Calculated properties

With rev-vdW-DF2, we obtain for Al/Ru-terminated RuAl(110) with Si at the transition state for inward diffusion (1.3 Si·nm⁻², surface ⇄ 2.15–4.3 Å subsurface, most stable sites) (remark: the saddle leads to a state with a displaced host atom) a ν_⊥(Si) (lower of two modes perpendicular to the path, fixed host) of 417 1/cm and a Si local vibrational mode (LVM) frequency, higher of two normal to the migration path, host frozen of 505 1/cm.